First-principles data

HfNi6Ge4 (P-6m2); r2SCAN meta-GGA; magnetization M: 0.00 μ_B/atom
Fe8Al3 (#166); r2SCAN meta-GGA; atomic volume: 12.2 Å^3/atom
MgHf2Ni9 (#166), (10-11) surface; r2SCAN meta-GGA; surface energy γ: 2.30 J/m2
Ga2GeSe (#122), (112) surface; r2SCAN+rVV10; surface energy γ: 0.88 J/m2
L10 NiPt (#123), (101) surface; r2SCAN meta-GGA; r²SCAN adsorption energy E_ads of molecularly adsorbed H2S: -0.57 eV
tetragonal bilayer strontium ruthenate; r2SCAN meta-GGA (remark: the magnetic order is undecided); maximum magnetic moment on an individual atom: 1.14 μ_B; magnetisation μ0M: 0.30 T; magnitude of the spin polarisation of the Fermi-level density of states: 84 %; lowest energy among non-FM spin configurations, referenced to FM: 0.0 meV per magnetic atom
Zr2Pt (I4/mcm), (110) surface; r2SCAN meta-GGA; surface energy γ: 1.94 J/m2
Cu2CdGeTe2S2 (C2), interstitial Fe; the study of a defect (r2SCAN, against HSE06's band edges); defect formation energy for a midgap Fermi level, minimized over the allowed atomic chemical potentials: 2.33 eV; midgap interstitial formation energy E_form relative to the elemental phase: 1.80 eV